DFT results

When a (100) film of Hf2In5 (about 10 Å thick) is calculated with v2-sregTM, the near-Fermi-level density of states (DOS, window half-width ≈ 0.2 eV) is 0.725 states/eV per atom.
We ran r²SCAN on the (001) surface of MgBi2O6 (space group P42/mnm) (4.9 Å film) and found that its ionization potential is 6.86 eV.